[r2SCAN+rVV10] Ag2SnSe3 [Cc]: compression modulus = 33 GPa
[r2SCAN+rVV10] Mg2Cu3Zn [P63/mmc]: compression modulus = 101 GPa
[DFT-r2SCAN] NbBe16Sn7Ge8As32 [P-4]: compression modulus = 72 GPa
[DFT-r2SCAN] RbC4O4N3H2 [P21/c]: compression modulus = 18 GPa
[DFT-r2SCAN] monoclinic LaTaO4: compression modulus = 140 GPa
[r2SCAN+U] Mg3MoO6 [R-3]: compression modulus = 146 GPa
[DFT-r2SCAN] Sm2Co15Ga2 [R-3m]: compression modulus = 157 GPa
[DFT-r2SCAN] Y4GeS3 [R-3m]: compression modulus = 84 GPa
[r2SCAN+rVV10] LiGd2S3 [C2/c]: compression modulus = 73 GPa
[r2SCAN+rVV10] Y2TiN [Immm]: compression modulus = 82 GPa
[r2SCAN+rVV10] InSn2Bi [Pmmn]: compression modulus = 54 GPa
[DFT-r2SCAN] Ca2TmCu6Ge6 [Fmmm]: compression modulus = 97 GPa
[DFT-r2SCAN] Sc5Mo2 [C2/m]: compression modulus = 83 GPa
[DFT-r2SCAN] ThCo3Si2 [P6/mmm]: compression modulus = 169 GPa
[DFT-r2SCAN] Pd2Au3 [Cmcm]: compression modulus = 164 GPa
[r2SCAN+rVV10] UTaC2 [R-3m]: compression modulus = 230 GPa
[DFT-r2SCAN] Ba6Ag5 [Immm]: compression modulus = 22 GPa
[DFT-r2SCAN] Cr3Pt12Al [P4/mmm]: compression modulus = 240 GPa
[DFT-r2SCAN] Co8PdGe8Te7 [P1]: compression modulus = 112 GPa
[r2SCAN+rVV10] Hg3CdTe4 [P-43m]: compression modulus = 43 GPa
[DFT-r2SCAN] Ti6In2O [Fm-3m]: compression modulus = 136 GPa
[DFT-r2SCAN] Y2Ru2Si [C2/c]: compression modulus = 121 GPa
[r2SCAN+U] GdTiO3Cl [C2/m]: compression modulus = 98 GPa
[r2SCAN+rVV10] Sb2TeS2 [Pnma]: compression modulus = 30 GPa